compound	system	functional	remark	E<sub>B</sub>(W 4f7/2) (E<sub>F</sub> = 0, calibrated to one experimental line) [eV]	tungsten 4f7/2 core-electron binding energy shift (ΔCEBE) from the same level in the substrate [eV]	initial-state contribution to the W 4f7/2 core-level shift relative to the substrate peak [eV]	relaxation contribution to the W 4f7/2 chemical shift with respect to the substrate peak [eV]
bare W(110) slab	W atom (bonded to 6 F) of intact adsorbed WF6, at a coverage of 0.88/nm²	r2SCAN ΔSCF on r2SCAN+rVV10 geometries	its lab check passed, but had no case like this; at best metastable, as a reacted form is lower; less sure for a transition metal in a compound	34.13	2.74	3.28	-0.54